First-principles data

In$_2$AlSbAs$_2$ (space group Cm) by r²SCAN => computed minimum vertical band gap 0.479 eV
VIrCo (space group P63/mmc), -1.5% biaxial strain in the (0001) plane by HSE06 => lowest optical-branch frequency at the BZ center (negative for an imaginary mode) 142.3 1/cm
Mo4IrRh3 (space group I4/mmm) by LDA => density of states within about 0.4 eV of the Fermi energy 0.651 states/eV per atom
TiCoSi (space group P4/nmm), at 15 GPa by LDA (remark: without LO-TO splitting) => ω$_{max}$(Γ) 481 1/cm